Calculated properties

## Ca$_3$Mn$_4$Si$_4$ in I-43m, cubic
DFT-PBE results
formation energy: -0.34 eV per atom

## IrSi in Pm-3m, cubic
SCAN results
density of states within about 0.2 eV of the Fermi level: 1.061 states/eV per atom